Simulation summary

We ran r2SCAN+U on barium uranium vanadium oxide (Ba₂UVO₆) (space group #166) and found that its local magnetic moment on U is 0.93 μB and its local magnetic moment on V is 1.51 μB.